bare GaP(001)(2×4) mixed-dimer surface, neutral Si atom on Ga's site, periodic surface cell, 2.36 nm² by RPBE//r²SCAN+rVV10 (remark: r2SCAN+rVV10 missed its lab check; the reference's carrier lies at the surface, so it depends on that one's depth) -> E_seg(6→surface), negative = favourable -0.14 eV, segregation energy from the sixth atomic layer to the second atomic layer (a fourfold site next to one cation) (negative if favourable) -0.36 eV, segregation energy from the sixth atomic layer to the second atomic layer (a fourfold site next to two cations) (negative if favourable) -0.37 eV, segregation energy from the sixth atomic layer to the second atomic layer (a threefold site next to one cation) (negative if favourable) -0.15 eV, fourth-layer segregation energy, referenced to the sixth layer, negative if favourable -0.34 eV
silicon (space group Fd-3m) substitutionally doped with lead to 3.9×10²⁰ atoms/cm³ (0.781 atomic percent), neutral dopants in a periodic supercell, undoped r2SCAN lattice parameters, without SOC by TASK on r²SCAN geometries (remark: not checked against measurements) -> change in VBM energy due to doping, with the host atom cores as reference 0.041 eV, spectral weight retained by the valence band edge 96 %, Pb contribution to the valence band maximum 3.3 %, EC(doped) − EC(undoped) with the host cores aligned -0.005 eV, remaining spectral weight at the bottom of the conduction band 98 %, Pb-projected weight of the conduction-band edge 1.3 %
a single Zn adatom on Si(111), with one Cl on each top Si atom by transition-state theory on PBEsol (remark: the same calculation in r2SCAN+rVV10 missed its lab check on barriers; a barrier under about 0.01 eV isn't resolved; the prefactor is assumed, and may be tenfold off; only a scale, as the barrier is under 3 kT) -> adatom hop rate per path along the easy diffusion direction at 25 °C 4.7e+12 s⁻¹, adatom hop rate per path along the easy diffusion direction at 100 °C 6.3e+12 s⁻¹, adatom hop rate per path along the easy diffusion direction at 250 °C 9.3e+12 s⁻¹, adatom hop rate per path along the easy diffusion direction at 400 °C 1.2e+13 s⁻¹
Sn substituting for Co at the coincidence interface of Si-terminated CoSi2(111) with two sheets of graphene, substituting for Co 1.4 Å from the interface plane, one solute atom per 1.10 nm², matched at 3:7 surface cells, rotated by 10.9°, graphene strained by 0.1% and 0.1% by r²SCAN+rVV10 (remark: not checked against measurements; an idealized interface, with no sites tried inside the graphene) -> solute segregation energy, referenced to a substitutional site in bulk CoSi2 (negative values favour segregation) -2.73 eV